Simulation summary

With r²SCAN, we obtain for the (001) face of Ti4Nb2Mo intermetallic [P-1] (18.1 Å thin film) a mean nearest-neighbour distance of 2.647 Å, an extent of the slab's atomic coordinates along the surface normal of 16.89 Å and a shortest nearest-neighbor distance of 2.561 Å.
With PBEsol+DMFT, we obtain for a neutral V vacancy in VCo7 [Fm-3m] (32-atom cell) a maximum long-time d-shell magnetic moment in the paramagnetic phase of 0.725 μB and a maximum short-time (τ = 0) d-shell moment of 1.898 μB.
Calculations on boron at the sulfur position (B_S) (6-fold site) in trivanadium tetrasulfide [P6_3/m] (1 out of 16) with r²SCAN+D3(BJ) yield a density of states within about 0.4 eV of the Fermi energy of 0.524 states/eV per atom.
With r²SCAN, we obtain for SrIr2Ge2 [I4/mmm] a density of states within about 0.2 eV of the Fermi energy of 0.237 states/eV per atom.
Calculations on Bi substituting for Sb (site 1 of 2) in Sc8SnSb5 [I-4] (1 in 10) with r²SCAN+SOC yield a density of states within about 0.4 eV of the Fermi energy of 0.925 states/eV per atom.
Calculations on KZrF5 (potassium zirconium fluoride) [Immm] with DD-RSH-CAM yield a theoretical largest eigenvalue gap in the neighborhood of the Fermi level of 13.67 eV and a theoretical energy gap between occupied and unoccupied states of 13.67 eV.
With HISS, we obtain for Pd4Au3Al intermetallic [I4/mmm] a density of states within about 0.4 eV of the Fermi energy of 0.173 states/eV per atom.
With r²SCAN, we obtain for a neutral Mg vacancy (next to 4 Mg and 4 Zr) in Mg2ZrRh [F-43m] (32-atom cell, from the pure elements) an E_form of -1.29 eV.